First-principles data

formula & space group & theory & states at the Fermi level [per eV per atom] \\
\hline
YPaS$_{3}$ & Pnma & r²SCAN & 0.33 \\
tetragonal AuCo2MnN & P4/mmm & r²SCAN & 0.47 \\
IrAl$_{5}$ & I4/mcm & r²SCAN & 0.26 \\
Sr$_{2}$CaNbO$_{6}$ & P2$_{1}$/c & r²SCAN & 0.38 \\
Ba$_{3}$Pt$_{4}$Sb$_{4}$ & Immm & r2SCAN+rVV10 & 0.32 \\
ordered Ba$_{2.5}$Sr$_{0.5}$Au$_{2}$ & C2/m & r²SCAN & 0.65 \\
LaCoN & P4$_{2}$/mmc & r²SCAN & 0.26 \\
Cu$_{3}$Pd$_{3}$S$_{8}$ & R$\bar{3}$m & r²SCAN & 0.42 \\
La$_{2}$ZnAl$_{7}$ & P4mm & r²SCAN & 0.47 \\
Ca2PtZn3Ge4 & P-4m2 & r²SCAN & 0.34 \\
Na$_{2}$TaVSe$_{4}$ & P$\bar{6}$m2 & r²SCAN & 0.17 \\
Sc$_{2}$Ni$_{2}$Bi & P4/mbm & r²SCAN & 0.66 \\
Zr$_{3}$TlS & Cmcm & r²SCAN & 0.65 \\
filled skutterudite SrRu$_{4}$As$_{12}$ & - & r²SCAN & 0.27 \\
YAgP2 & P4/nmm & r²SCAN & 0.21 \\
Rh5Ga4Ge & P4/mmm & r²SCAN & 0.36 \\
MnIn$_{2}$F$_{5}$ & Pbcn & r2SCAN+U & 0.21 \\
HfNi$_{7}$As$_{2}$ & I4/mmm & r²SCAN & 0.38 \\
BaSr2Au6 & P6/mmm & r²SCAN & 0.30 \\
Y$_{2}$NiCu$_{4}$Ga$_{3}$ & P$\bar{4}$m2 & r²SCAN & 0.60 \\
WPt$_{2}$ & Cmcm & r²SCAN & 0.38 \\
Ni$_{6}$ZnP$_{3}$ & Cmc2$_{1}$ & r²SCAN & 0.36 \\
BaMg$_{9}$Au$_{2}$ & I4$_{1}$/amd & r²SCAN & 0.48 \\
SrRhGe$_{2}$Si & I4mm & r²SCAN & 0.34 \\
La$_{3}$Co$_{2}$Ge$_{2}$ & Immm & r²SCAN & 0.67 \\
LaMgCu$_{2}$Ge$_{2}$ & P$\bar{3}$m1 & r²SCAN & 0.37 \\
CeYb(PO$_{4}$)$_{2}$ & C2 & r2SCAN+U & 0.82 \\
La$_{3}$Ag$_{2}$Al$_{4}$ & C2/m & r²SCAN & 0.60 \\
Nb$_{7}$As$_{4}$ & C2/m & r²SCAN & 0.54 \\
Dy2Ni3Si5 & Ibam & r²SCAN & 0.24 \\
Cr2IrB2 & Immm & r²SCAN & 0.46 \\
CuAg$_{2}$Zn$_{5}$ & I4/mmm & r²SCAN & 0.21 \\